With PBEsol, we obtain for BaCdGe in P-6m2 an ω_log of 7.4 meV, a London magnetic penetration depth of the defect-free crystal of 148 nm, a superconducting coherence length in the clean limit of 1968 nm, a λ × mean-squared phonon energy of 34 meV² and a defect-free depairing current density j_dp of 0 MA/cm².
With PBEsol, we obtain for CsCl-type LuHg in Pm-3m an ω_log of 7.4 meV, a London magnetic penetration depth of the defect-free crystal of 46 nm, a superconducting coherence length in the clean limit of 2881 nm and a λ × mean-squared phonon energy of 33 meV².